| crystal | functional | effective mass of electrons [m_0] |
|---|---|---|
| Heusler Ba₂HgSn | r²SCAN | 0.15 |